Q: What does SevenNet-l3i5 (machine-learned potential) give for cubic TiIrCoAl [F$\bar{4}$3m] (at a pressure of 8 GPa) (remark: without LO-TO splitting)?
A: The highest optical phonon frequency at Γ is 277 cm⁻¹.

Q: What does SevenNet-0 (machine-learned potential) give for rhombohedral Co$_2$Ge$_2$STe$_3$ [R3m] (remark: without LO-TO splitting)?
A: The highest optical phonon frequency at Γ is 293 cm⁻¹.

Q: What does DFT-PBEsol give for Ag4Al3 [Immm] (remark: without LO-TO splitting)?
A: The highest optical phonon frequency at Γ is 286 cm⁻¹.

Task: estimate the GAM result for CdHg2ZnTeS3 [Amm2] (+6.75% shear strain between [010] and [001]) (remark: without LO-TO splitting).
Answer: highest optical phonon frequency at Γ 261 cm⁻¹

Task: estimate the DFT-PBEsol result for rhombohedral NaIF$_6$ [R$\bar{3}$] (remark: without LO-TO splitting).
Answer: highest optical phonon frequency at Γ 571 cm⁻¹

Task: estimate the DFT-PBEsol result for orthorhombic Zr$_2$PtCuAl$_4$ [Amm2] (remark: without LO-TO splitting).
Answer: highest optical phonon frequency at Γ 411 cm⁻¹

Task: estimate the DFT-PBEsol result for orthorhombic CoAu$_2$CuSn$_2$ [Immm] (remark: not the ground state; without LO-TO splitting).
Answer: highest optical phonon frequency at Γ 199 cm⁻¹

Q: What does PET-OMAD-S (machine-learned potential) give for hexagonal Mo$_2$CSi [P6$_3$/mmc] (remark: without LO-TO splitting)?
A: The highest optical phonon frequency at Γ is 610 cm⁻¹.